monoclinic ZrO2 in P21/c, C on O's site next to C on O's site, charge +2, at a 3-fold site of O, C1 symmetry / RPBE at r²SCAN's lattice (remark: the structure may be metastable in r2SCAN) / bond length r(C–C) in the defect center 1.259 angstrom
surface reaction AlH2Cl_ads → AlH2_ads + Cl_ads on IrAl(110), Al/Ir termination / harmonic transition-state theory on RPBE//rev-vdW-DF2 / log10 of the reaction probability per gas-surface collision at 300 °C 0.0